Computed values

Cl_O-doped MgZnO2 (Pmc21) at 6.25% site fraction, 2.6×10²¹ Cl/cm³, ordered alloy, periodic array of neutral dopants, site beside 2 Mg and 2 Zn, at the undoped r2SCAN lattice, site symmetry m, no spin-orbit coupling
functional: TASK on r2SCAN geometries
remark: the same calculation in HSE06 missed its lab check; another form is close in energy, and other methods may prefer it
m_opt,a of the pristine host under rigid-band electron doping to the same carrier concentration: 0.585 m_e
rigid-band electron optical mass along [010] of the dopant-free host at the same carrier concentration: 0.621 m_e
cc component of the optical mass tensor for undoped host bands rigidly filled to the same electron density: 0.593 m_e